Computed values

An O atom (bonded to 2 In and 1 Ga; to 2 In and 2 Ga without the defect; 3.01 Å from the defect) at interstitial H (charge -1; as a hydroxyl; nearest metals Ga at 2.3 Å, Ga at 2.4 Å, Ga at 3.0 Å, Ga at 3.0 Å and Ga at 3.1 Å) in amorphous InGaZnO4 of low density (5.53 g/cm³) was studied in DFT (r2SCAN) (remark: such values missed their lab check; a learned potential made the glass; metals trap two of the electrons, and in HSE06 such forms are almost never as stable as charge +1; includes a lasting rearrangement of the glass; the sign means little, as η is near 1), where its NQCC C_Q for ¹⁷O equals 3.03 MHz and its η (EFG) equals 0.95.
an isolated neutral Al–Pb atom pair (in the lowest electronic state located) was studied in scalar-relativistic r²SCAN, where its highest occupied one-electron energy level at an internuclear separation of 1.2 Å equals -5.63 eV, its highest occupied one-electron energy level at an internuclear separation of 1.3 Å equals -5.47 eV, its highest occupied one-electron energy level at an internuclear separation of 1.4 Å equals -5.32 eV, its highest occupied one-electron energy level at an internuclear separation of 1.5 Å equals -5.18 eV, its highest occupied one-electron energy level at an internuclear separation of 1.6 Å equals -5.03 eV and its highest occupied one-electron energy level at an internuclear separation of 1.8 Å equals -4.75 eV.
the transition state of the gas-phase ligand exchange SiH(CH3)3 + Si2H6 → SiH2(CH3)2 + CH3SiH2SiH3 (singlet path) was studied in ωB97X-D3(BJ), where its unsigned imaginary frequency νi equals 455 cm⁻¹, its internuclear distance R(Si–Si) of the extra bond between the two reacting species equals 2.59 Å, its MBO(Si–Si) for the extra bond between the two reactants equals 0.33 and its total Hirshfeld charge of the reactant 1 fragment equals 0.12 e.
the gas-phase dissociative ionization e⁻ + MoCp(CO) → Mo(CO)⁺ + Cp + 2 e⁻ was studied in B2GP-PLYP-D3(BJ)//ωB97X-D3(BJ) (remark: not checked against measurements; a ground state's spin is unsure; spin-contaminated), where its thermodynamic threshold energy at 0 K equals 10.78 eV.
Within ωB97M(2)//PBE0-D3(BJ), the gas-phase reaction TiCp2Cl2 → TiCp2Cl + Cl is found to have a ΔH_diss(298 K) of the bond of 324.0 kJ mol⁻¹.
Be migration by the interstitial mechanism in HfO2 (Pca21) (path: the lowest for long-range travel along one line, charge +2) was studied in DFT (r2SCAN) (remark: not checked against measurements), where its migration energy equals 0.87 eV, its ΔVm (> 0 if the migration barrier rises under compression) equals -0.3 Å³, its biaxial strain sensitivity of the activation energy for migration, (001) plane, tension positive equals 12 meV/% and its strain coefficient of the migration energy under uniaxial tension along [100] equals 16 meV/%.
Within hybrid DFT (HSE06), N-vacancy defect near the interface between Si3N4 and Si(001) (d = 0.3 Å from interface 1 into a-Si3N4, local coordination 3 × Si) (remark: one site in one model; the carrier is trapped on other atoms nearby; the defect moves or rebonds away from this site; this method missed its lab check) is found to have an isotropic hyperfine coupling constant A_iso of the 29Si nucleus with the most spin density, charge state 0 of -763.3 MHz.
Within r²SCAN+rVV10, an N atom (in C4H12HfN2; bonded to 2 C and Hf, and to Zn of the surface; one of 2 alike) of the adsorbed product of the step Hf(NMe2)3* → Hf(NMe2)2* + NMe2* (earlier: Hf(NMe2)4 dissociates at its bond to NMe2) on pristine (10-10)-oriented slab of wurtzite-phase ZnO (adsorbed at a surface density of 0.75 × 10¹⁴ per cm²) (remark: the product may have lower forms) is found to have an interatomic distance between bonded N and C atoms of 1.47 Å, an interatomic distance between bonded N and Hf atoms of 2.32 Å, a nitrogen–zinc bond distance to the surface of 2.07 Å and a height above the topmost non-hydrogen atom of the adsorbate-free surface of 1.7 Å.
Within DFT (r2SCAN), the fcc Cu(111)/FeB-type TiSi(010) interface (bottom layer first, 12 lower to 2 upper surface cells, strain at most 0.7%, close-packed rows parallel) (remark: this method missed its lab check; an idealized interface; it has moments that may be an artifact) is found to have a work of adhesion of TiSi on Cu of 2.62 J m⁻².
A surface Si atom (bonded to 3 Si and 2 Ti, and to O of the adsorbate; 0.6 Å above the adsorbate-free surface's top heavy atom) beside intact adsorbed RuO4 on pristine (001) facet of C54-type TiSi2 (adsorbed at a surface density of 0.64 × 10¹⁴ per cm²) was studied in r²SCAN ΔSCF on r²SCAN+rVV10 geometries (remark: its lab check passed, but had no case like this; the thin slab distorts; the surface is metastable, as it has a lower form; partly dissociated, with a bond stretched by over 18%; at best metastable, as a reacted form is lower; a bond of the surface opens), where its Si 2p3/2 core-level binding energy relative to EF (calibrated against one experimental peak) equals 99.89 eV, its silicon 2p3/2 core-electron binding energy shift (ΔCEBE) from the same level in the substrate equals 0.92 eV, its initial-state contribution to the substrate-referenced silicon 2p3/2 binding-energy shift equals 0.79 eV and its final-state (screening) contribution to the Si 2p3/2 binding energy shift from the substrate line equals 0.13 eV.
Within ωB97M-V/SMD//B3LYP-D4, the reaction of HF with GeHF(GeH3)2 in water to give GeHF2(GeH3) and GeH4 (pure water as a continuum only, non-dissociated solutes at 1 mol/L) (remark: checked against only a few measurements; the continuum hydrates HF too weakly) is found to have a free energy of reaction ΔGr (T = 25 °C) of -42.8 kJ mol⁻¹ and an electronic energy change of the reaction of -34.3 kJ mol⁻¹.
dissociative electron capture by gaseous SiCl3(NSi2H6) to give SiCl2(NSi2H6) + Cl⁻ was studied in PBE0-D3(BJ)//ωB97X-D3(BJ) (remark: not checked against measurements), where its thermodynamic threshold energy at 0 K equals 1.15 eV.
The etch step (*C)3SiH + CF3(g) → (*C)3Si• + CHF3(g) (CF3• taking H) on hydrogen-terminated 4H-SiC(0001) with one Si-H bond per top-layer Si atom (0.98 nm² slab model) was studied in r²SCAN+rVV10 (remark: not checked against measurements; on the hexagonally stacked one of this polytype's two terraces), where its energy of adsorption before reaction (negative = favourable) equals -0.17 eV, its energy of reaction for infinitely separated reactants and products equals -0.69 eV, its reaction energy from separated reactants to adsorbed products equals -0.84 eV and its desorption energy E_des of the volatile product equals 0.15 eV.
Within HSE06 on r²SCAN geometries, an O atom (bonded to 3 In and 1 Zn; 3.09 Å from the defect) at interstitial H (charge -1; as H on metal; nearest metals Zn at 1.6 Å, Ga at 1.9 Å, Zn at 2.3 Å, Ga at 2.8 Å and Ga at 3.0 Å) in non-crystalline In–Ga–Zn oxide with [In]:[Ga]:[Zn] = 2:3:1 (remark: such values missed their lab check; a learned potential made the glass; usually not the lowest form at this charge) is found to have a NQCC C_Q for ¹⁷O of -0.58 MHz.
Within HSE06 on r²SCAN geometries, an O atom (bonded to 3 Ga; 3.22 Å from the defect) at an O vacancy (charge +2; the missing O was bonded to 2 In and 1 Ga; nearest metals In at 2.1 Å, In at 2.7 Å, Ga at 3.0 Å, Ga at 3.1 Å and Ga at 3.2 Å) in amorphous oxide of In and Ga in the atomic ratio 1:1 (remark: such values missed their lab check; a learned potential made the glass; includes a lasting rearrangement of the glass) is found to have a NQCC C_Q for ¹⁷O of 6.47 MHz.
Within PBEsol ΔSCF on r²SCAN+rVV10 geometries, a C atom (in C5H13O2Si; bonded to 3 H and C) of the adsorbed product of the step O-H* + Si(nPr)(OMe)3 → O-Si(nPr)(OMe)2* + MeOH on amorphous SiO2 with 4.1 OH per nm² (coverage 0.69 per nm²) (remark: not checked against measurements; one small patch, and a learned potential made the glass; the surface is metastable, as it has a lower form; the product may have lower forms) is found to have a core-level C 1s binding-energy shift (relative to C bonded to 3 H and C in gaseous Si(nPr)(OMe)3) of 0.23 eV.